* NaCuMnSe₂ in #8: r2SCAN lattice constant a 7.083 Å, lattice constant b 4.095 Å, lattice constant c 7.160 Å
* La8Ge5Sn in I-4, neutral Ge interstitial, 28-atom cell, from the pure elements: HSE06 (remark: doubtful: it includes the strain energy of another functional's geometry) formation energy 0.9 eV
* RuAl5 in I4/mcm, Pt substituting for Ru, 1 in 8: r²SCAN+D3(BJ)-ATM substitution energy -1.0 eV
* BaSr₂Ga₂Al₃ in #194, substitutional Tl impurity at the Ga site (Tl_Ga), 1/8 substitution: PET-OMat-S (machine-learned potential) substitution energy 0.3 eV
* WCo8 in I4/mmm, Zn substituting for Co (next to 10 Co and 2 W), 1 in 24: r2SCAN lattice constant a 7.563 Å, lattice constant c 3.570 Å, mean distance from the doped site to its 12 nearest neighbours 2.571 Å, change in volume per atom 0.556 %
* TlCuBiCl₆ in #5, neutral native Cl interstitial (Clᵢ), 27-site supercell: r²SCANh calculated widest gap near the Fermi level 2.258 eV, net spin moment of the cell 2 μB, largest spin moment on one atom 0.618 μB
* Sc₂RuZn₂ in #139, (110)-oriented surface, slab thickness = 4.5 Å: BEEF-vdW (remark: doubtful: it includes the strain energy of another functional's geometry) surface energy 1.2 J/m2
* CrNiGe in #63, neutral Ge-site vacancy (V_Ge), 24-site supercell: PBEsol mean outward shift of the defect site's first shell of neighbours -0.027 Å, largest shift of a host atom 0.089 Å
* Nb₆WC₂N₅ in #1, neutral Nb-site vacancy (V_Nb) (site 5 of 6), 28-atom cell, chemical potentials of the pure elements: MACE-MPA-0 (machine-learned potential) formation energy 3.3 eV
* MnWB4 in P21/m: r2SCAN volume 9 Å³/atom
* beta-LiPb in #221: r²SCAN+rVV10 density of states within about 0.4 eV of the Fermi level 0.304 states/eV per atom
* Ga₄NPAs₂ in #121, (100)-oriented surface, slab thickness = 5.3 Å: HSE06 calculated band gap 0.9 eV
* sodium azide in #166: rev-vdW-DF2 calculated smallest direct gap 4.574 eV
* LaPdNiGe₂ in #129: SOGGA calculated band gap 0.0 eV
* Sc₂Au₃In in #164, neutral Sc-on-In antisite defect (Sc_In), 36-atom cell, chemical potentials of the pure elements: PET-OMAD-S (machine-learned potential) formation energy -0.6 eV
* K₂ThAu₂Te₄ in #12, (100)-oriented surface, slab thickness = 8.1 Å: MS-B86bl calculated band gap 0.7 eV